Formula; Space group; Method; Bulk modulus [GPa]
Zr5CrSb2; I4/mcm, no. 140; GGA-PBEsol; 115
Rb3SnBr6; R-3, no. 148; r²SCAN; 8
Cu4CdZnSn2S8; P-42m, no. 111; r²SCAN; 74
NdAuIn; P-62m, no. 189; r²SCAN; 86